{"compound": "Ru2C", "space_group": "Pnnm, no. 58", "method": "PBEsol", "atomic volume [Å^3/atom]": 11.1}
{"compound": "epsilon-FeSi", "method": "HSE06", "atomic volume [Å^3/atom]": 10.5}
{"compound": "Na2MgCdAs2", "space_group": "P-4m2", "method": "PBEsol+D3(BJ)", "atomic volume [Å^3/atom]": 21.7}
{"compound": "Au3Ag2", "space_group": "C2/m", "system": "at 4 GPa", "method": "WC", "atomic volume [Å^3/atom]": 16.8}